First-principles data

Q: What does r2SCAN+rVV10 give for a surface Co atom (bonded to 7 Si, and to Cl of the adsorbate; 0.5 Å below the adsorbate-free surface's top heavy atom) beside reacted SiH2Cl2 (split into ClH2Si (on Co and Si) and Cl (on Co and Si)) on Si-terminated bare CoSi2(111) surface (outermost trilayer Si-Co-Si) (surface coverage 0.91 nm⁻²) (remark: other products may be lower)?
A: The d_min(Co–Si) is 2.28 angstrom, the d_max(Co–Si) is 2.37 angstrom and the Co–Cl bond length to the adsorbate is 2.36 angstrom.